With PBEsol, we obtain for interstitially segregated O at the Σ3 (111)[1-10] STGB in bcc Mo (areal density of 1 O per 0.17 nm² of interface, extension normal to the interface at 0 K, in-plane cell vectors frozen, 30-site bicrystal, minimum width 4.5 Å, interfaces 14 Å apart, strain relative to the O-free bicrystal length, tensile stress positive) (remark: not fully relaxed) a normal stress at 12.75% strain of 16.6 GPa, a normal stress at 13.5% strain of 16.4 GPa and a normal stress at 15% strain of 13.7 GPa.
With r2SCAN, we obtain for Zr substituting for Al at the Σ9 (221)[1-10] symmetric tilt grain boundary in CsCl-type NiAl (areal density of 1 Zr per 0.25 nm² of interface, extension normal to the interface at 0 K, in-plane cell vectors frozen, 56-site bicrystal, minimum width 4.0 Å, interfaces 14 Å apart, strain relative to the Zr-free bicrystal length, tensile stress positive) (remark: a lower structure of the boundary may exist; a rearranged structure's, as it has already given way in part) a normal stress at 18% strain of 20.7 GPa, a normal stress at 21% strain of 21.8 GPa and a normal stress at 22.5% strain of 21.9 GPa.